DFT results

gas-phase dissociative ionization e⁻ + SiMe3(NMe2) → SiMe3 + NMe2⁺ (rearranged) + 2 e⁻ by PBE0-D3(BJ)//ωB97X-D3(BJ) (remark: not checked against measurements) => E_th (thermochemical, 0 K) 9.72 eV